compound; symmetry; method; result
K2N2Se; C2/c, no. 15; HSE06; "calculated minimum direct band gap 2.86 eV; calculated SOC-corrected band gap 2.70 eV"
LiNO3·3H2O; Cmcm; HSE06; "calculated minimum direct band gap 5.58 eV; calculated SOC-corrected band gap 5.45 eV"
C10H4N2S4; P21/c, no. 14; HSE06; "calculated minimum direct band gap 3.05 eV; calculated SOC-corrected band gap 3.05 eV"
C10H24BrN2NaO5; C2; HSE06; "calculated minimum direct band gap 6.46 eV; calculated SOC-corrected band gap 6.33 eV"
ScHSe; P-6m2, no. 187; HSE06; "calculated minimum direct band gap 1.48 eV; calculated SOC-corrected band gap 1.46 eV"
Ba2Sr5B4S13; C2/c, no. 15; r2SCAN; calculated minimum direct band gap 2.87 eV
KMoSbO5; P21/c, no. 14; HSE06; "calculated minimum direct band gap 4.49 eV; calculated SOC-corrected band gap 4.46 eV; calculated direct gap Eg,dir with spin-orbit coupling included 4.48 eV"
Cs3P6N11; P4132, no. 213; HSE06; "calculated minimum direct band gap 5.49 eV; calculated SOC-corrected band gap 5.49 eV"
Fr2PtP2 (francium platinum phosphide); Cmcm, no. 63; HSE06; "calculated minimum direct band gap 1.81 eV; calculated SOC-corrected band gap 1.52 eV; calculated direct gap Eg,dir with spin-orbit coupling included 1.76 eV"
Cs2MgI3Br; Immm, no. 71; HSE06; "calculated minimum direct band gap 4.08 eV; calculated SOC-corrected band gap 3.74 eV; calculated direct gap Eg,dir with spin-orbit coupling included 3.74 eV"
HgPuO2(TeO3)2; C2/m, no. 12; HSE06; calculated minimum direct band gap 3.14 eV
Ra2BiTaO6 (radium bismuth tantalum oxide); R-3, no. 148; HSE06; "calculated minimum direct band gap 3.80 eV; calculated SOC-corrected band gap 3.02 eV; calculated direct gap Eg,dir with spin-orbit coupling included 3.02 eV"
FeAmI6 (iron americium iodide); C2/m, no. 12; HSE06; calculated minimum direct band gap 0.98 eV
Cs3RbTc2O8 (cesium rubidium technetium oxide); C2/m, no. 12; HSE06; calculated minimum direct band gap 1.57 eV
C4H2CoN2O5S; P21, no. 4; HSE06; calculated minimum direct band gap 3.34 eV
C6H11ClNO2Rh; P-1; HSE06; "calculated minimum direct band gap 4.18 eV; calculated SOC-corrected band gap 4.16 eV"